First-principles data

compound	space group	functional	result
C₁₄H₁₂N₂O₃	P1̄	r2SCAN+rVV10	nearest-neighbour H–N distance 1.03 angstrom; nearest-neighbour C–H distance 1.08 angstrom; nearest-neighbour C–O distance 1.22 angstrom; nearest-neighbour C–N distance 1.34 angstrom; distance between nearest carbon atoms 1.38 angstrom
Ti2RuPdSb2	I-42d	r2SCAN meta-GGA	nearest-neighbour Ti–Ru distance 2.62 angstrom; nearest-neighbour Ru–Sb distance 2.65 angstrom; nearest-neighbour Pd–Sb distance 2.67 angstrom
CaNi₄Sb₁₂ (calcium nickel antimonide)	Im3̄	r2SCAN meta-GGA	nearest-neighbour Ni–Sb distance 2.59 angstrom; nearest-neighbour Ca–Sb distance 3.45 angstrom
ScPdPt2	P4/mmm	r2SCAN meta-GGA	distance between nearest platinum atoms 2.81 angstrom; nearest-neighbour Sc–Pd distance 2.81 angstrom
AgPdPt₂O₆ (silver palladium platinum oxide)	Cmmm	r2SCAN meta-GGA	nearest-neighbour Pd–O distance 1.99 angstrom; nearest-neighbour Pt–O distance 2.01 angstrom; nearest-neighbour Ag–O distance 2.30 angstrom
Heusler AlMnAu₂	-	r2SCAN meta-GGA	nearest-neighbour Au–Al distance 2.76 angstrom; nearest-neighbour Au–Mn distance 2.76 angstrom
YZr5	Cm	r2SCAN meta-GGA	distance between nearest zirconium atoms 3.14 angstrom; nearest-neighbour Y–Zr distance 3.20 angstrom
LaScRuGe₂ (lanthanum scandium ruthenium germanide)	I4̄m2	r2SCAN meta-GGA	distance between nearest germanium atoms 2.59 angstrom; nearest-neighbour Ru–Ge distance 2.65 angstrom; nearest-neighbour Sc–Ge distance 2.65 angstrom; nearest-neighbour La–Ge distance 3.22 angstrom
PbCo₃P₄O₁₄	P2₁/c	r2SCAN+U	nearest-neighbour P–O distance 1.51 angstrom; nearest-neighbour Co–O distance 2.08 angstrom; nearest-neighbour Pb–O distance 2.60 angstrom
Ba₂SnO₈H₈	P2₁/c	r2SCAN meta-GGA	nearest-neighbour O–H distance 0.97 angstrom; nearest-neighbour Sn–O distance 2.06 angstrom; nearest-neighbour Ba–O distance 2.64 angstrom
C₁₂H₁₉BiN₂O₄S	Pc	r2SCAN+rVV10	nearest-neighbour H–C distance 1.08 angstrom; distance between nearest carbon atoms 1.39 angstrom; nearest-neighbour O–S distance 1.46 angstrom; nearest-neighbour N–C distance 1.47 angstrom; nearest-neighbour Bi–C distance 2.21 angstrom
KCrSnS₄ (potassium chromium tin sulfide)	Pm	r2SCAN meta-GGA	nearest-neighbour Cr–S distance 2.44 angstrom; nearest-neighbour Sn–S distance 2.54 angstrom; nearest-neighbour K–S distance 3.18 angstrom
MgGeF6·6H2O	P21/c	r2SCAN+rVV10	nearest-neighbour O–H distance 0.97 angstrom; nearest-neighbour H–F distance 1.75 angstrom; nearest-neighbour Ge–F distance 1.80 angstrom; nearest-neighbour Mg–O distance 2.04 angstrom
Y-Mg-Ag-Au compound YMg₂AgAu₄	R3̄m	r2SCAN meta-GGA	nearest-neighbour Mg–Au distance 2.75 angstrom; nearest-neighbour Ag–Au distance 2.79 angstrom; nearest-neighbour Y–Au distance 3.02 angstrom
TlBiMg₂O₆ (thallium bismuth magnesium oxide)	R3	r2SCAN meta-GGA	nearest-neighbour Mg–O distance 2.05 angstrom; nearest-neighbour Bi–O distance 2.09 angstrom; nearest-neighbour Tl–O distance 2.18 angstrom
InCrSnF6	P3m1	r2SCAN+U+rVV10	nearest-neighbour Cr–F distance 1.88 angstrom; nearest-neighbour Sn–F distance 2.18 angstrom; nearest-neighbour In–F distance 2.45 angstrom
Li₈OsO₆ (lithium osmium oxide)	P1̄	r2SCAN meta-GGA	nearest-neighbour Li–O distance 1.85 angstrom; nearest-neighbour Os–O distance 2.00 angstrom
LiMg₂ReH₆ (lithium magnesium rhenium hydride)	R3̄m	r2SCAN meta-GGA	nearest-neighbour Re–H distance 1.74 angstrom; nearest-neighbour Li–H distance 1.90 angstrom; nearest-neighbour Mg–H distance 2.18 angstrom
Ti4IrN2	Cmcm	r2SCAN meta-GGA	nearest-neighbour Ti–N distance 2.09 angstrom; nearest-neighbour Ti–Ir distance 2.50 angstrom
Ti2Ta2Pt	I4/mmm	r2SCAN meta-GGA	nearest-neighbour Ti–Pt distance 2.76 angstrom; distance between nearest tantalum atoms 2.80 angstrom
LaCu4Al	Cmmm	r2SCAN meta-GGA	nearest-neighbour Cu–Al distance 2.55 angstrom; distance between nearest copper atoms 2.57 angstrom; nearest-neighbour La–Cu distance 2.96 angstrom
Ba3Zn2In3	Cmcm	r2SCAN meta-GGA	nearest-neighbour Zn–In distance 2.80 angstrom; nearest-neighbour Ba–In distance 3.48 angstrom; nearest-neighbour Ba–Zn distance 3.48 angstrom
Mg-Ga-Al compound Mg₆Ga₁₀Al	P3̄1m	r2SCAN meta-GGA	distance between nearest gallium atoms 2.77 angstrom; nearest-neighbour Mg–Ga distance 2.79 angstrom; nearest-neighbour Ga–Al distance 2.89 angstrom
Sc₂Zr₄In₃N₃ (scandium zirconium indium nitride)	C2/c	r2SCAN meta-GGA	nearest-neighbour Sc–N distance 2.24 angstrom; nearest-neighbour Zr–N distance 2.25 angstrom; nearest-neighbour Zr–In distance 3.12 angstrom
Ce₂ONS	P3m1	r2SCAN meta-GGA	nearest-neighbour Ce–N distance 2.30 angstrom; nearest-neighbour Ce–O distance 2.34 angstrom; nearest-neighbour Ce–S distance 2.98 angstrom
Sc-Co-Zn compound Sc₃Co₂Zn₉	Immm	r2SCAN meta-GGA	distance between nearest zinc atoms 2.45 angstrom; nearest-neighbour Co–Zn distance 2.48 angstrom; nearest-neighbour Sc–Co distance 2.69 angstrom; nearest-neighbour Sc–Zn distance 2.86 angstrom
K3LuSi2O7	P63/mmc	r2SCAN meta-GGA	nearest-neighbour Si–O distance 1.62 angstrom; nearest-neighbour Lu–O distance 2.21 angstrom; nearest-neighbour K–O distance 2.79 angstrom
K-Sr-Pd compound KSrPd₄	F4̄3m	r2SCAN meta-GGA	distance between nearest palladium atoms 2.76 angstrom; nearest-neighbour K–Pd distance 3.24 angstrom; nearest-neighbour Sr–Pd distance 3.24 angstrom
Ba₃Bi₂PaO₉ (barium bismuth protactinium oxide)	P3̄m1	r2SCAN meta-GGA	nearest-neighbour Pa–O distance 2.15 angstrom; nearest-neighbour Bi–O distance 2.22 angstrom; nearest-neighbour Ba–O distance 3.02 angstrom
C₆H₁₈CaN₂O₇	C2/c	r2SCAN+rVV10	nearest-neighbour O–H distance 0.98 angstrom; nearest-neighbour N–H distance 1.02 angstrom; nearest-neighbour C–H distance 1.09 angstrom; nearest-neighbour C–O distance 1.25 angstrom; nearest-neighbour Ca–O distance 2.33 angstrom
Sr₂CaSb₂ (strontium calcium antimonide)	P3̄m1	r2SCAN+rVV10	nearest-neighbour Sr–Sb distance 3.24 angstrom; nearest-neighbour Ca–Sb distance 3.47 angstrom
Ag₂CeLaO₂Se₂	P4mm	r2SCAN meta-GGA	nearest-neighbour Ce–O distance 2.37 angstrom; nearest-neighbour La–O distance 2.39 angstrom; nearest-neighbour Ag–Se distance 2.77 angstrom